Calculated properties

Q: What does ωB97M-V/C-PCM//B3LYP-D4 give for the reaction SiF3-OGa(OH)2(H2O) + H3PO4 (aqueous Si–O cleavage, Ga silicate cluster model) (3 added explicit waters, c(etchant) = 1 mol/L, along the associative path) (remark: this method missed its lab check; in ωB97M-V/SMD it lies below a neighboring minimum, so is no barrier from that side; includes the metal's uptake of water; the metal may hold too few waters; forms with a further bridge, which can be much lower, were left out)?
A: The ΔG(TS4) vs. separated reactants (2 H transfers, 25 °C) is -19.5 kJ/mol.

Q: What does r²SCAN ΔSCF on r²SCAN+rVV10 geometries give for a surface Si atom (bonded to H and Si, and to 2 O of the adsorbate; 0.8 Å below the adsorbate-free surface's top heavy atom) beside reacted RuO4 (split into ORu (on Si) and 3 × O (on Si)) on Si(100)-(2×1) with one NH2 and one H coadsorbed on each dimer in a non-alternating arrangement along the row (surface concentration Γ = 0.85 nm⁻²) (remark: its lab check passed, but had no case like this; other products may be lower)?
A: The Si 2p3/2 binding energy (referenced to the vacuum level of the adsorbate-free surface, calibrated to one measured line) is 104.97 eV, the Si 2p3/2 CLS relative to the substrate component is 1.72 eV, the initial-state component of the Si 2p3/2 binding energy shift with respect to the substrate line is 0.81 eV and the final-state (screening) contribution to the Si 2p3/2 binding energy shift from the substrate line is 0.91 eV.

Task: estimate the LAK ΔSCF on r²SCAN geometries result for an O atom (neighbours Ga at 1.94 Å (which has 3 O), Zn at 2.03 Å (4 O), In at 2.19 Å (5 O), In at 2.25 Å (6 O); 3.37 Å from the defect) at an O vacancy holding one H (charge -1; as H on metal; the missing O was bonded to 1 In, 1 Ga and 2 Zn; nearest metals Zn at 1.6 Å, Ga at 1.7 Å, Zn at 2.0 Å, In at 2.6 Å and Zn at 3.2 Å) in amorphous mixed oxide of indium, gallium and zinc in the atomic proportions 4:2:3 (remark: not checked against measurements; a learned potential made the glass; it may ionize in a larger cell; metals trap two of the electrons, and in HSE06 such forms are almost never as stable as charge +1; without the cell's charged background, about 0.2 eV higher per unit of positive charge).
Answer: O 1s core-level binding energy shift relative to the O average in the defect-free film 0.10 eV

Q: What does harmonic transition-state theory on r²SCAN+rVV10//rev-vdW-DF2 give for the splitting of adsorbed Nb(CH3)3Cl2 into adsorbed Nb(CH3)3Cl and one chlorine adatom on Si-terminated NbSi2(10-12) with silicon predeposited at an areal density of 13.7 atoms/nm² (simulation cell of 1.53 nm² in the surface plane) (remark: the same calculation in rev-vdW-DF2 missed its lab check on clean surfaces' barriers; the layer has a lower arrangement that the search missed; the barrier may be too high, as the path starts above the reactants' lowest state; may be too fast, as any rise to the separated fragments isn't counted)?
A: The log10 of the reactive sticking probability at 300 °C is -5.6.

Q: What does r²SCAN on HSE06 geometries give for the N_O–N_O pair in baddeleyite (ZrO2) (charge +1, spin 1/2, on the O site with 3 Zr at a mean 2.09 Å and the O site with 3 Zr at a mean 2.09 Å, about C1 symmetry, nucleus: Zr with 6 O at 2.06 to 2.29 Å and 1 N at 2.21 Å, 2.21 Å from the atom with the most spin) (remark: the isotropic part is numerically unsure by about 3 MHz; the isotropic part lacks core polarization; in a test radical the isotropic part was over 25% off the all-electron value)?
A: The ⁹¹Zr isotropic hyperfine coupling constant is 5.71 MHz.

Q: What does HSE06 on r²SCAN geometries give for an O atom (bonded to 1 In and 3 Zn; 3.43 Å from the defect) at interstitial H (charge -1; as a hydroxyl; nearest metals Zn at 2.5 Å, In at 2.6 Å, Zn at 2.9 Å, In at 2.9 Å and Zn at 3.4 Å) in amorphous mixed oxide of indium, gallium and zinc in the atomic proportions 1:1:4 (remark: such values missed their lab check; a learned potential made the glass; metals trap two of the electrons, and in HSE06 such forms are almost never as stable as charge +1; includes a lasting rearrangement of the glass)?
A: The C_Q (e²qQ/h) of ¹⁷O is -2.45 MHz.

Q: What does transition-state theory on HSE06-D3(BJ)//r²SCAN+rVV10 give for the reaction Ga(C2H5)3(g) → Ga(C2H5)2* + C2H5* (dissociative adsorption; Ga(C2H5)2 goes to the N atom and C2H5 to the In atom) at two bonded surface atoms (bare In and bare N) on clean InN(11-20) (1.40 nm² cell) (remark: r2SCAN+rVV10 missed its lab check on barriers)?
A: The common logarithm of the rate constant in s⁻¹ for the adsorbed reactant to cross the barrier at 400 °C is 10.9, the common logarithm of the rate constant in s⁻¹ for the adsorbed reactant to cross the barrier at 550 °C is 11.2 and the common logarithm of the rate constant in s⁻¹ for the adsorbed reactant to cross the barrier at 700 °C is 11.5.

Task: estimate the result of a mean-field microkinetic model on r²SCAN+rVV10//rev-vdW-DF2 (worse than guessing on published processes) for thermal atomic layer deposition of copper on Cu(111) from copper acetylacetonate (Cu(acac)2) and H2 (doses: 10 Pa for 2 s then 100 Pa for 10 s, with 5 s purges, acac: acetylacetonate) (remark: this model missed its lab check; the precursor already loosens a ligand as it lands; the model has no sink for the precursor's carbon, so any that stays limits growth; self-limited growth; not yet steady).
Answer: net Cu atom uptake per ALD cycle at 200 °C 0.24 atoms/nm²

Q: What does DFT-r2SCAN give for a Ga atom (bonded to 4 O; 3.99 Å from the defect) at an O vacancy (charge +2; the missing O was bonded to 2 Ga and 1 Zn; nearest metals Ga at 2.1 Å, Ga at 2.4 Å, Ga at 2.8 Å, Ga at 3.0 Å and Zn at 3.2 Å) in amorphous mixed oxide of indium, gallium and zinc in the atomic proportions 1:4:1 (remark: not checked against measurements; a learned potential made the glass; without the cell's charged background, about 0.2 eV higher per unit of positive charge; with the core hole its sign may differ)?
A: The Ga 1s binding energy shift without final-state effects, relative to the Ga average in the defect-free film is 0.23 eV and the Ga 1s binding energy shift in the initial-state approximation, relative to the same atom without the defect is -0.21 eV.

Task: estimate the DFT-HSE06 result for a Pd_Ti center in rutile TiO2 (spin magnetic moments of 1 and 0 μB in charge states +1 and 0, respectively) (remark: the same atoms are lower as another defect; depends on the cell's size; the host itself traps this carrier about as well).
Answer: donor level (+/0) above Ev 0.37 eV and donor level (+/0) below Ec 3.05 eV

Task: estimate the TASK on r²SCAN+rVV10 geometries result for a polar tetragonal (P4mm) BaTiO3(001) slab between the (001) faces of two short-circuited platinum electrodes (25 cation planes, terminated by BaO, fcc Pt electrodes lattice-matched to the film by strain, abrupt single-domain supercell) (remark: the same calculation in r2SCAN+rVV10 missed its lab check; includes any change in the interface's bonding).
Answer: ΔΦB for electrons (P away from electrode − P toward electrode) -0.55 eV

Q: What does optB88-vdW//rev-vdW-DF2 give for the reaction BH2OC(CF3)(CHC(CF3)(O))* → BHOC(CF3)(CHC(CF3)(O))* + H* on Ir(211) (remark: the same calculation in rev-vdW-DF2 missed its lab check; a bond is so stretched that an adsorbate may be little more than its pieces; a lower, chelated state may have been missed; the barrier may be far too high, as the path may not begin at the reactant's lowest pose)?
A: The activation energy from the adsorbed reactant is 0.30 eV.

Q: What does LAK on r²SCAN geometries give for an O atom (neighbours Zn at 2.06 Å (which has 5 O), In at 2.07 Å (5 O), In at 2.13 Å (5 O), In at 2.52 Å (4 O); 3.06 Å from the defect) at an O vacancy holding one H (charge -1; as H on metal; the missing O was bonded to 4 In; nearest metals In at 1.9 Å, In at 2.0 Å, In at 2.3 Å, In at 2.9 Å and Zn at 3.7 Å) in a-In-Zn-O (cation ratio In:Zn = 5:1) (remark: such values missed their lab check; a learned potential made the glass; it may ionize in a larger cell; metals trap two of the electrons, and in HSE06 such forms are almost never as stable as charge +1)?
A: The C_Q (e²qQ/h) of ¹⁷O is -3.29 MHz and the η (EFG) is 0.62.

Task: estimate the r²SCAN molecular dynamics result for a primary knock-on oxygen atom in HfO2 (monoclinic baddeleyite, a < b < c, β = 99°, bonded to 3 Hf, 192-atom supercell at 0 K, recoil along [0.28 -0.91 -1], 45° from pointing at a bonded neighbour, impact parameter 0.3 Å to the O atom 2.5 Å ahead) (remark: this method missed its lab check in oxides; the pseudopotentials are a few % off in the closest collision; from the kinematics of one head-on collision with a free atom).
Answer: minimum incident Xe ion energy to transfer the threshold displacement energy (any surviving defect) 96.6 eV and knock-on threshold Eth (incident electron energy, any stable defect) 224 keV

Q: What does DFT-r2SCAN give for a suspended 0.74 nm diameter [10-10]-oriented nanowire of Cu2Al3 (space group No. 164) (21 atoms/cell, cell formula Al13Cu8) (remark: this method missed its lab check on elements' work functions; partly reconstructed from the ideal cut)?
A: The work function is 4.29 eV.

Task: estimate the rev-vdW-DF2 result for an ordered monolayer of the thiol C6H6S (R-SH → RS* + H*, R = phenyl, H* on a surface anion) on unpassivated (110) face of rutile-structured SnO2 (3.11 molecules/nm², 2 per cell) (remark: not checked against measurements; sensitive to the slab's thickness).
Answer: ΔE_rxn per molecule (vs uncoated surface + gas, negative if favourable) -2.02 eV and grafting energy per unit area from the vapour onto the ungrafted surface (negative = favourable) -6.3 eV/nm²